We ran rev-vdW-DF2 on Ge2As2Te5 [P-3m1, #164] ((0001) in-plane biaxial strain of -3%) and found that its strain-induced change in total energy is 14.45 meV/atom and its half-trace of the in-plane stress tensor (compression negative) is -2.902 GPa.
When HfGeO4 (hafnium germanate) [Cmmm, #65] (strained +3.6% in shear between [001] and [100]) is calculated with r2SCAN, the strain-induced change in total energy is 8.008 meV/atom and the shearing stress is 6.538 GPa.